DFT results

| formula | symmetry | case | theory | energy of formation [eV] |
|---|---|---|---|---|
| FeNi₂ | P-62m | neutral Fe monovacancy (site 2 of 2), 27-atom cell, Fe-rich | GGA-PBEsol | 1.15 |
| Ta₄Mo₃Ir | Pmmm | neutral Mo monovacancy (8-fold site), 32-atom cell, from the pure elements | GGA-PBEsol | 3.33 |